Simulation summary

DFT (r2SCAN) predicts that diffusion of silicon along the Σ5 (210)[001] symmetrical tilt grain boundary in body-centered cubic tungsten (remark: this method missed its lab check; may depend on the cell's width) has a relative energy of the substitutional Si–vacancy pair on W sites, referenced to the most stable Si state there of 1.53 eV.